Computed values

brucite-type H2CoO2, (0001) in-plane biaxial strain of +0.8%
functional: optB88-vdW
volume per atom: 7.8 Å³/atom

TlGaSeTe (Fmmm, #69), uniaxial [100] strain of -1%
functional: PBE
hole conductivity effective mass (directional harmonic mean): 0.504 m_e
E(ε) − E(0): 0.626 meV/atom
σ_uniaxial (tensile > 0): -0.627 GPa